Calculated properties

At the PBE0-D3(BJ)//ωB97X-D3(BJ) level, the protonolysis reaction HfI4 + CH3C(O)OH → Hf(CH3C(O)O)I3 + HI in the gas phase (remark: the same calculation in ωB97M-V missed its lab check on transition metals' reaction enthalpies) shows an enthalpy of reaction at 298 K of -17.1 kJ mol⁻¹.
At the r²SCAN-D4//ωB97X-D3(BJ) level, the gas-phase insertion MoHCp(CO)3 + SiH2 → Mo(SiH3)Cp(CO)3 (remark: the same calculation in ωB97M-V missed its lab check on transition metals' reaction enthalpies) shows an enthalpy of reaction at 298 K of -289.8 kJ mol⁻¹.
According to CCSD(T)//ωB97X-D3(BJ), the homogeneous gas-phase protolytic reaction between SiBr2F2 and HF producing SiBrF3 and HBr has an enthalpy of reaction at 298 K of -66.2 kJ mol⁻¹.
At the r²SCAN-D4//ωB97X-D3(BJ) level, gas-phase ligand exchange between MoH(O)2Cl and AlH3 to form MoH2(O)2 and AlH2Cl (remark: not checked against measurements) shows an enthalpy of reaction at 298 K of -7.8 kJ mol⁻¹.
According to PBE0-D3(BJ)//ωB97X-D3(BJ), the isolated-molecule (gas-phase) reaction Al(CH3CH(CH3)O)(CH3)2 + HBr → Al(CH3CH(CH3)O)(CH3)Br + CH4 has an enthalpy of reaction at 298 K of -168.1 kJ mol⁻¹.
At the ωB97M-V//ωB97X-D3(BJ) level, the homogeneous gas-phase protolytic reaction between Sn(CH3)4 and HI producing Sn(CH3)3I and CH4 shows an enthalpy of reaction at 298 K of -143.6 kJ mol⁻¹, a Δ_rG(100 °C, 1 bar) of -143.7 kJ mol⁻¹, a Δ_rG(200 °C, 1 bar) of -143.4 kJ mol⁻¹, a Δ_rG(300 °C, 1 bar) of -142.9 kJ mol⁻¹ and a Δ_rG(400 °C, 1 bar) of -142.3 kJ mol⁻¹.
According to PBE0-D3(BJ)//ωB97X-D3(BJ), the gas-phase protolysis MoH2(EtCp)2 + HI → MoH(EtCp)2I + H2 (remark: the same calculation in ωB97M-V missed its lab check on transition metals' reaction enthalpies) has an enthalpy of reaction at 298 K of -83.6 kJ mol⁻¹.
At the r²SCAN-D4//ωB97X-D3(BJ) level, the gas-phase silylation Ni(CH2CHCH2)Cp + Si2Cl6 → Ni(SiCl3)Cp + SiCl3CH2CHCH2 (remark: not checked against measurements; a ground state's spin is unsure) shows an enthalpy of reaction at 298 K of 53.3 kJ mol⁻¹.
At the PBE0-D3(BJ)//ωB97X-D3(BJ) level, gas-phase ligand exchange between GeH3Cl and SiH4 to form GeH4 and SiH3Cl (remark: not checked against measurements) shows an enthalpy of reaction at 298 K of -20.4 kJ mol⁻¹.
According to ωB97M-V//ωB97X-D3(BJ), the homogeneous gas-phase protolytic reaction between SiBr4 and CH3CH2OH producing SiBr3OCH2CH3 and HBr has an enthalpy of reaction at 298 K of -39.2 kJ mol⁻¹, a Δ_rG(100 °C, 1 bar) of -36.5 kJ mol⁻¹, a Δ_rG(200 °C, 1 bar) of -35.2 kJ mol⁻¹, a Δ_rG(300 °C, 1 bar) of -33.9 kJ mol⁻¹ and a Δ_rG(400 °C, 1 bar) of -32.5 kJ mol⁻¹.
According to r²SCAN+rVV10//PBE0-D3(BJ), the gas-phase reaction cyclo[CH2CH2CHCHCHCHCHCH] → cyclo[CH2CHCHCHCHCHCHCH] + H has a reaction enthalpy at 298 K of 213.1 kJ mol⁻¹.
At the ωB97M-V//ωB97X-D3(BJ) level, the gas-phase protolysis Ti(CH3)2Cp2 + HI → Ti(CH3)Cp2I + CH4 (remark: this method missed its lab check on transition metals' reaction enthalpies) shows an enthalpy of reaction at 298 K of -181.1 kJ mol⁻¹, a Δ_rG(100 °C, 1 bar) of -179.2 kJ mol⁻¹, a Δ_rG(200 °C, 1 bar) of -178.2 kJ mol⁻¹, a Δ_rG(300 °C, 1 bar) of -176.8 kJ mol⁻¹ and a Δ_rG(400 °C, 1 bar) of -175.3 kJ mol⁻¹.
According to PW6B95-D3(BJ)//ωB97X-D3(BJ), gas-phase ligand exchange between WHF5 and SiH4 to form WH2F4 and SiH3F (remark: not checked against measurements) has an enthalpy of reaction at 298 K of -34.1 kJ mol⁻¹.
At the ωB97M-V//ωB97X-D3(BJ) level, the gas-phase reaction Al(CH3)3 + Si(NH2)(OSiH3)3 → Al(NHSi(OSiH3)3)(CH3)2 + CH4 (second reactant: a molecular model of an amino group on oxide; surface modeled: silicon oxynitride) (remark: not checked against measurements; the new group bends back onto the metal, which a surface may not allow) shows an enthalpy of reaction at 298 K of -131.9 kJ mol⁻¹, a Δ_rG(100 °C, 1 bar) of -107.3 kJ mol⁻¹, a Δ_rG(200 °C, 1 bar) of -100.9 kJ mol⁻¹, a Δ_rG(300 °C, 1 bar) of -94.5 kJ mol⁻¹ and a Δ_rG(400 °C, 1 bar) of -88.1 kJ mol⁻¹.
According to r²SCAN-D4//ωB97X-D3(BJ), the gas-phase abstraction Co(EtCp)2 + CH3 → Co(cyclo[C(CHCH3)CHCHCHCH])(EtCp) + CH4 (remark: the same calculation in ωB97M-V missed its lab check on transition metals' reaction enthalpies) has an enthalpy of reaction at 298 K of -69.9 kJ mol⁻¹.
At the CCSD(T)//ωB97X-D3(BJ) level, the homogeneous gas-phase protolytic reaction between MoO2(NH2)Br and NH3 producing MoO2(NH2)2 and HBr (remark: the same calculation in ωB97M-V missed its lab check on transition metals' reaction enthalpies) shows an enthalpy of reaction at 298 K of 70.4 kJ mol⁻¹.